- alpha-TeO2, point defect Pt_i: r²SCAN (remark: this charge state isn't settled) minimum Pt–O interatomic distance in charge state +4 1.96 Å, minimum Pt–O interatomic distance in charge state +2 1.99 Å, minimum Pt–O interatomic distance in charge state 0 1.99 Å, minimum Pt–O interatomic distance in charge state -2 2.06 Å, minimum Pt–O interatomic distance in charge state -3 2.07 Å
- B-Ta2O5, point defect Pt_Ta: r²SCAN minimum Pt–O interatomic distance in charge state -5 1.96 Å, Δr(Pt) from the lattice site, q = -5 1.18 Å
- B-Nb2O5 in No. 15, point defect Pt_Nb: HSE minimum Pt–O interatomic distance in charge state -1 1.96 Å, Δr(Pt) from the lattice site, q = -1 0.23 Å, minimum Pt–O interatomic distance in charge state -2 1.97 Å, Δr(Pt) from the lattice site, q = -2 0.21 Å, minimum Pt–O interatomic distance in charge state -3 1.97 Å, Δr(Pt) from the lattice site, q = -3 0.24 Å
- rutile SnO2, point defect Pt_Sn: r²SCAN (remark: this charge state isn't settled) minimum Pt–O interatomic distance in charge state +1 1.97 Å, Δr(Pt) from the lattice site, q = +1 0.00 Å, minimum Pt–O interatomic distance in charge state 0 2.02 Å, Δr(Pt) from the lattice site, q = 0 0.00 Å